bixbyite In2O3 (space group Ia-3), Te on O's site, net spin 1 μB at charge +1 and 0 μB at charge 0
functional: DD-r2SCAN + one-dimensional multiphonon theory with HSE06 coupling
remark: one charge is never the lowest (negative U); other routes probably dominate; depends on where the coupling is taken; such values missed their lab check badly, and real capture can be far faster
direct multiphonon capture cross-section at 300 K (electron capture at charge +1): 6.1e-15 cm²

Si, As_Si-Cl_i, net spin 1 μB at charge +1 and 0 μB at charge 0, in a metastable form at charge +1
functional: r2SCAN + one-dimensional multiphonon theory with HSE06 coupling
remark: it has rearranged away from the named sites; one charge is never the lowest (negative U); one charge would lose its carrier to a band; such values missed their lab check badly, and real capture can be far faster
direct multiphonon capture cross-section at 300 K (hole capture at charge 0): 1.3e-16 cm²

rutile TiO2 (space group P42/mnm), Tc on Ti's site, net spin 0 μB at charge +3 and 1 μB at charge +2
functional: HSE06 + one-dimensional multiphonon theory
remark: depends on the cell's size; other routes probably dominate; such values missed their lab check badly, and real capture can be far faster
direct multiphonon capture cross-section at 300 K (electron capture at charge +3): 1.1e-20 cm²
direct multiphonon capture cross-section at 150 K (electron capture at charge +3): 6.8e-21 cm²
direct multiphonon capture cross-section at 450 K (electron capture at charge +3): 3.4e-20 cm²
direct multiphonon capture coefficient at 300 K (electron capture at charge +3): 1.4e-13 cm³/s
activation energy of the capture cross-section near 300 K (electron capture at charge +3): 0.05 eV

β-Ga2O3 (space group C2/m, monoclinic), Ti_Ga-V_O, on the Ga site with 6 O neighbours at a mean 2.00 Å and the O site with 3 Ga neighbours at a mean 1.87 Å, net spin 1 μB at charge +2 and 0 μB at charge +1, in a metastable form at charge +2
functional: HSE06 + one-dimensional multiphonon theory
remark: one charge is never the lowest (negative U); the pair isn't bound at some charges; from an extrapolated curve; other routes probably dominate; such values missed their lab check badly, and real capture can be far faster
direct multiphonon capture cross-section at 300 K (electron capture at charge +2): 1.8e-15 cm²
direct multiphonon capture cross-section at 150 K (electron capture at charge +2): 4.7e-16 cm²
direct multiphonon capture cross-section at 450 K (electron capture at charge +2): 5.7e-15 cm²
direct multiphonon capture coefficient at 300 K (electron capture at charge +2): 4.1e-08 cm³/s
activation energy of the capture cross-section near 300 K (electron capture at charge +2): 0.07 eV

sapphire (Al2O3), Si_Al, net spin 1 μB at charge 0 and 0 μB at charge -1, in a metastable form at charge 0
functional: r2SCAN + one-dimensional multiphonon theory with HSE06 coupling
remark: it has rearranged away from the named sites; one charge is never the lowest (negative U); other routes probably dominate; such values missed their lab check badly, and real capture can be far faster
direct multiphonon capture cross-section at 300 K (hole capture at charge -1): 1.3e-24 cm²

InGaZnO4 (space group P2/m, monoclinic), Li_Zn-Li_Zn, with its cations ordered, net spin 1 μB at charge +1 and 0 μB at charge 0
functional: DD-r2SCAN + one-dimensional multiphonon theory with HSE06 coupling
remark: other routes probably dominate; such values missed their lab check badly, and real capture can be far faster
direct multiphonon capture cross-section at 300 K (electron capture at charge +1): 3.5e-22 cm²

rutile SnO2, Tc_Sn, net spin 2 μB at charge +1 and 3 μB at charge 0
functional: r2SCAN + one-dimensional multiphonon theory with HSE06 coupling
remark: depends on where the coupling is taken; such values missed their lab check badly, and real capture can be far faster
direct multiphonon capture cross-section at 300 K (hole capture at charge 0): 1.3e-18 cm²

wurtzite AlN (space group P63mc), As on N's site, net spin 2 μB at charge +2 and 1 μB at charge +1
functional: HISS + one-dimensional multiphonon theory with HSE06 coupling
remark: the spin is unsure; from an extrapolated curve; other routes probably dominate; such values missed their lab check badly, and real capture can be far faster
direct multiphonon capture cross-section at 300 K (hole capture at charge +1): 4.6e-21 cm²